Calculated properties

| Formula | Symmetry | System | Functional | Remark | Result |
|---|---|---|---|---|---|
| the reaction SiH2F2* → SiHF2* + H* on Ni/Si-terminated NiSi(010) (axes b < a < c) | - | - | RPBE//rev-vdW-DF2 | not checked against measurements | reaction energy with each species adsorbed separately -0.46 eV |
| TiSi2O6 glass | - | one H2 molecule, most stable location in one simulation box, center-to-nearest-atom distance in undisturbed glass: 3.01 Å, shortest contact: H···O 2.72 Å | rev-vdW-DF2 on r²SCAN+rVV10 geometries | not checked against measurements; a learned potential made the glass | insertion energy (from the gas phase, negative when bound) -0.14 eV |
| free-standing rutile (P42/mnm) SnO2(101) slab with 6 cation layers | - | NH3 uptake: 1 per 27 Å² per face | r²SCAN+rVV10 | not checked against measurements | average metal–NH3 bond length of surface μ_1-NH3 2.19 Å; mean net Bader charge of NH3 attached to 1 cation at the surface 0.13 e; mean surface M–(μ_2-O) bond distance 2.01 Å; average Bader charge of 2-fold coordinated surface O -1.26 e; mean surface M–(μ_3-O) bond distance 2.11 Å; average Bader charge of 3-fold coordinated surface O -1.29 e |
| 4H-SiC | P63mc | N on C's site next to a vacancy of Si, 4H polytype, charge 0, spin 3/2, on the hexagonal site of C and the quasi-cubic site of Si, about Cs symmetry, nucleus: N with 3 Si at 1.78 Å, part of the defect, 3.47 Å from the atom with the most spin | PBEsol on HSE06 geometries | a state with opposed spins is lower; not HSE06's ground state | isotropic ¹⁴N hfcc 1.80 MHz; nitrogen-14 anisotropic hyperfine parameter (A∥ − a)/2 1.20 MHz; ¹⁴N nuclear quadrupole coupling constant -1.77 MHz; Voronoi spin population of the atom 0.074 electrons |
| thermal-mode ALD Mo on Mo(110) (precursor: MoOCl4, co-reactant: N2H4) | - | doses: 10 Pa for 2 s then 100 Pa for 10 s, with 5 s purges | a mean-field microkinetic model on r²SCAN+rVV10//rev-vdW-DF2 (worse than guessing on published processes) | this model missed its lab check; saturation is unsure, as dense layers rebuild the surface; no growth of Mo, with solid MoO2 favoured; that may be false, as this functional puts deposition too far uphill | net Mo growth per cycle at 200 °C 0.00 atoms/nm²; net Mo growth per cycle at 300 °C 0.00 atoms/nm²; net Mo growth per cycle at 400 °C 0.00 atoms/nm² |
| amorphous SiO2 surface with an OH density of 4.1 nm⁻² | - | reaction [C2H2O2]H* + RuO4 → [C2H2O2]ORuO2(OH)* at a full inhibitor layer of acetic acid (bound by AcOH + OH* → C2H3O2* + H2O; 3.4 per nm²), supercell area 1.45 nm², p_gas = 10 Pa | transition-state theory on r²SCAN+rVV10 | not checked against measurements; one patch of a glass that a learned potential made; the slab has a lower form; with estimated vibrations | activation energy of the reaction from the adsorbed state, from the local Arrhenius slope at 250 °C 1.26 eV; log₁₀ of the Arrhenius prefactor for the surface reaction starting from the adsorbed state, in s⁻¹, at 250 °C 11.3; log10 of the forward rate constant from the adsorbed state (s⁻¹) at 250 °C -0.9; log10 of the rate constant of the reverse reaction in s⁻¹ at 250 °C -5.8; base-10 logarithm of the reactive sticking coefficient, 250 °C -11.6 |
| OH-terminated amorphous Al2O3 (7.2 OH nm⁻²) | - | C atom (bonded to 3 H and C) of intact adsorbed Si(nPr)Cl3, adsorption density 0.90 nm⁻² | r²SCAN+rVV10 | one small patch, and a learned potential made the glass; the surface is metastable, as it has a lower form; at best metastable, as a reacted form is lower; a bond of the surface opens | C-H bond distance 1.09 Å; bonded C–C distance 1.52 Å; vertical offset Δz from the highest non-H atom of the pre-adsorption surface 2.4 Å |
| beta-silicon nitride | - | oxygen-vacancy pair (O_i–Vac_Si), charge -3, spin 1/2, about Cs symmetry, nucleus: O with 1 N at 1.33 Å, part of the defect and with the most spin | r²SCAN on HSE06 geometries | - | ¹⁷O quadrupole coupling constant 15.2 MHz; Voronoi spin population of the atom 0.568 electrons |